[HSE06@PBE] CuPt-ordered InGaP2 [R3m]: calculated minimum direct energy gap = 1.454 eV [lab value: band gap 1.8 eV (CuPt-ordered, 298 K, spontaneously ordered sample, approximate value)]
[HSE06@PBE] wurtzite CdSe [P63mc], -3% uniaxial strain along [0001]: calculated minimum direct energy gap = 1.460 eV [lab value: unstrained CdSe (hexagonal, P63mc): band gap 1.8 eV]